When In2BiSbO8 in Immm is calculated with GGA-PBEsol, the calculated VBM–CBM gap is 0.00 eV.
We ran HSEsol on the Ti-Nb-Ga compound Ti2NbGa2 in #127 and found that its calculated VBM–CBM gap is 0.00 eV.
When FeWO4Cl in Pmmn (spins parallel) is calculated with LDA+U, the calculated VBM–CBM gap is 1.92 eV.
When Y3HfN4 (yttrium hafnium nitride) in #65 is calculated with r²SCAN, the calculated VBM–CBM gap is 0.00 eV.
We ran GGA-PBEsol on TiNb5Ga2C2 (titanium niobium gallium carbide) in #38 (lattice fixed to that of Zr5TiGa2C2) and found that its calculated VBM–CBM gap is 0.00 eV.
When the W-Ru-Ga compound WRu2Ga in #123 is calculated with rSCAN, the calculated VBM–CBM gap is 0.00 eV.
We ran DFT-LDA on PdO2F2 in #2 and found that its calculated VBM–CBM gap is 0.89 eV.
We ran GGA-PBEsol on Ge2N2O in #36 ([100], [010] shear strain component = +2.25%) and found that its calculated VBM–CBM gap is 2.66 eV.
We ran r²SCAN on Sr2FeAsO6 in I4/m (spins alternating (001) planes) and found that its calculated VBM–CBM gap is 1.46 eV.
When the Lu-Ni-Ga-Al compound LuNi4Ga2Al in #166 (ε_biax = +0.5% in the (10-10) plane) is calculated with PBEsol+DMFT, the calculated VBM–CBM gap is 0.00 eV.
When Mn3Ti9CN2 in #164 is calculated with HSE, the calculated VBM–CBM gap is 0.00 eV.
When ζ-Zn13Mn is calculated with HSE, the calculated VBM–CBM gap is 0.00 eV.
As measured, unstrained Sc2O3 (Ia-3) has a band gap of 6.0 eV (approximate). When Sc2O3 (scandium oxide) in #12 ([001], [010] shear strain component = +1.2%) is calculated with HSE, the calculated VBM–CBM gap is 5.51 eV.
When ordered SnS0.2Te0.8 in #160 (ε_biax = +1% in the (11-20) plane) is calculated with r²SCAN, the calculated VBM–CBM gap is 0.30 eV.
We ran HSE on the Lu-Zn-Ni compound Lu2ZnNi2 in #71 (under uniaxial strain of -4.5% in the [100] direction, other dimensions fixed) and found that its calculated VBM–CBM gap is 0.00 eV.
We ran HSE on PbHg2Se2Te in Immm and found that its calculated VBM–CBM gap is 0.00 eV.
Experimentally, Kr (solid, Fm-3m) at ambient pressure has a band gap of 11.7 eV (from Wannier series limit, n=2 and 3 lines, optical exciton series). We ran HISS on Kr (krypton) in #225 (under 2 GPa pressure) and found that its calculated VBM–CBM gap is 9.49 eV.
We ran r²SCAN+D3(BJ)-ATM on BaSr2Lu2O6 (barium strontium lutetium oxide) in #139 and found that its calculated VBM–CBM gap is 2.66 eV.
When Cd4Sb2Te in I4/mmm is calculated with GGA-PBEsol, the calculated VBM–CBM gap is 0.00 eV.
We ran B3PW91 on CaH2 (calcium hydride) in #136 and found that its calculated VBM–CBM gap is 4.50 eV.
When WB (Cmcm) is measured, the band gap is 0 eV (β, orthorhombic Bf CrB-type, metallic, no gap). When beta-WB in Cmcm is calculated with HSE03, the calculated VBM–CBM gap is 0.00 eV.
When RbLiSe (rubidium lithium selenide) in #129 (+2.4% axial strain in the [100] direction) is calculated with rev-vdW-DF2, the calculated VBM–CBM gap is 2.15 eV.
When Ca2Ir4InGe3 (calcium iridium indium germanide) in #115 (-2.4% axial strain in the [001] direction) is calculated with GGA-PBEsol, the calculated VBM–CBM gap is 0.00 eV.
We ran HSE on Sc4SiGe3 in Cm and found that its calculated VBM–CBM gap is 0.00 eV.